With r²SCAN+SOC, we obtain for Li2HfF6 (P-31m) (at 3 GPa) a computed bandgap of 8.26 eV.